CdTaVO6 (Cm, no. 8) | GGA-PBEsol (remark: doubtful: the cell and its end members may not have kept one structure) | excess enthalpy over a mechanical mixture of C2/m CdV2O6 and C2/m CdTa2O6: 13.58 meV atom⁻¹